the gas-phase reaction Ni(EtCp)2 → Ni(EtCp)(CH3) + cyclo[C(CH2)CHCHCHCH] was studied in PBE0-D3(BJ) (remark: a bond opens before this saddle, over an unknown barrier), where its abs(ν_imag) at the TS equals 332 cm^-1, its breaking C–C bond length in the transition state equals 2.108 Å, its dTS(Ni-C), breaking bond equals 2.117 Å and its transition-state Ni–C distance for the bond being formed equals 2.108 Å.
Within scalar-relativistic r2SCAN, a two-atom system of uncharged N and Tc in free space (lowest electronic state found, the interaction energy over the bare nuclei's repulsion) (remark: not checked against measurements) is found to have a screening function at r = 0.15 Å of 0.342, a screening function at r = 0.2 Å of 0.269, a screening function at r = 0.25 Å of 0.212, a screening function at r = 0.3 Å of 0.167, a screening function at r = 0.35 Å of 0.132 and a screening function at r = 0.4 Å of 0.106.
Within ωB97M-V//ωB97X-D3(BJ), gaseous NbOF (name: fluorooxoniobium) (remark: not checked against measurements; spin-contaminated) is found to have a vertical electron affinity of 1.23 eV.
Within rev-vdW-DF2, Ni(acac) adsorbed on Al/Ni-terminated NiAl(110) precovered with 6.4 O per nm² (0.94 nm² cell, acac: acetylacetonate) (remark: the surface itself rearranges; the search may have missed a lower arrangement of the layer) is found to have a closest Ni(ads)–Al(surf) contact of 2.30 Å, a shortest Ni_ads–Ni_surf distance of 2.40 Å, a closest O(ads)–Al(surf) contact of 1.86 Å, a maximum C–C bond distance in the adsorbate of 1.50 Å, a longest intra-adsorbate Ni-O bond length of 2.04 Å and a longest intra-adsorbate C-O bond length of 1.32 Å.
An O atom (neighbours Zn at 1.98 Å (which has 4 O), Zn at 1.98 Å (5 O), In at 2.08 Å (4 O), Zn at 2.19 Å (4 O); 3.14 Å from the defect) at an O vacancy holding one H (charge -1; as H on metal; the missing O was bonded to 2 In and 1 Ga; nearest metals Ga at 1.6 Å, In at 2.1 Å, In at 2.7 Å, Ga at 3.5 Å and Ga at 3.6 Å) in InGaZnO4 (amorphous, quench rate = 270 K/ps) was studied in HSE06 on r2SCAN geometries (remark: such values missed their lab check; a learned potential made the glass; it may ionize in a larger cell; metals trap two of the electrons, and in HSE06 such forms are almost never as stable as charge +1), where its ¹⁷O NMR quadrupolar coupling parameter C_Q equals -3.40 MHz and its EFG tensor asymmetry equals 0.62.
One NH3 molecule in a-SiCN:H with 21 at.% H (modeled as Si46N32C26H28) (at one cell's lowest site, centred 0.4 Å from the nearest atom of the undisturbed glass, closest contact N to Si 1.86 Å) was studied in rev-vdW-DF2 on r2SCAN+rVV10 geometries (remark: not checked against measurements; the glass is a bond-switching model; bonds of the glass change; for the intact gas, which may also react with the glass; counted from a lower form of the glass), where its insertion energy (from the gas phase, negative when bound) equals -1.60 eV.
Within r2SCAN, a Ga atom (neighbours O at 1.80, 1.89, 1.90 and 1.91 Å; nearest metal Ga at 2.89 Å; 2.92 Å from the defect) at interstitial H (charge 0; as unbonded H; nearest metals Ga at 2.6 Å, Ga at 2.9 Å, Ga at 2.9 Å, Ga at 2.9 Å and Ga at 3.0 Å) in amorphous Ga2O3 (a-Ga2O3) (remark: a learned potential made the glass; the structure isn't a minimum in HSE06; this form is never the stable one in HSE06) is found to have a Ns↑ − Ns↓ in the atom's PAW sphere of -0.001 electrons, a p-electron spin moment of the atom within its PAW sphere of -0.001 electrons and a d-orbital spin population in the atom's PAW sphere of 0.000 electrons.
A C atom (in C5H7O; bonded to H and 2 C) of reacted acetylacetone (enol) (split into C5H7O (on Si) and OH (on Si)) on pristine p(2×2)-reconstructed Si(100) with buckled dimers (coverage 0.85 per nm²) was studied in PBEsol ΔSCF on r2SCAN+rVV10 geometries (remark: not checked against measurements; other products may be lower; less sure, as electrons probably drifted into a level that the hole pulls down), where its shift in carbon 1s binding energy from that of carbon bonded to hydrogen and 2 carbon atoms in acetylacetone vapour equals -0.70 eV.
Within r2SCAN+rVV10, HfO2:Mg (Pca2₁, 3.12% cation-site substitution, 1.56% of O sites vacant for charge balance) ((111) film at -3% biaxial strain, one quasi-random Hf31MgO63 cell, uniform polarization reversal with oxygen crossing the cation planes, through Pbcm) (remark: this method missed its lab check; real films switch at far lower fields) is found to have an intrinsic coercive field from the maximum slope of the switching path, forward of 15.5 MV/cm and a backward-switching intrinsic Ec, from the steepest gradient of the energy–polarization path of 16.5 MV/cm.
the gas-phase dissociative ionization e⁻ + ScCl2(OiPr) → ScCl(OiPr) + Cl⁺ + 2 e⁻ was studied in PBE0-D3(BJ)//ωB97X-D3(BJ) (remark: not checked against measurements), where its 0 K thermochemical threshold energy equals 18.17 eV.
A freestanding 1.17 nm thick membrane with (100) surface orientation, made of niobium phosphide (NbP) (I41md) (7 atomic layers) was studied in r2SCAN (remark: magnetic here, unlike the bulk, perhaps spuriously), where its relaxed interlayer spacing d_1,2 (layers numbered from the top) equals 1.577 Å, its relaxed interlayer spacing d_2,3 (layers numbered from the top) equals 1.701 Å and its relaxed interlayer spacing d_3,4 (layers numbered from the top) equals 1.675 Å.
Within PBEsol on r2SCAN geometries, Ni diffusion by exchange with a vacancy in cobalt disilicide (CoSi2) (Fm-3m) (on Co's site, paired with a vacancy of Co, rich limits set by the pure elements or spontaneous vacancies, ignoring other compounds) (remark: the same calculation in r2SCAN missed its lab check; an upper bound; diffusion in real samples may be far faster) is found to have an Ea for diffusion, equilibrium cv, Co-rich of 4.93 eV and an Ea for diffusion, equilibrium cv, Si-rich of 3.20 eV.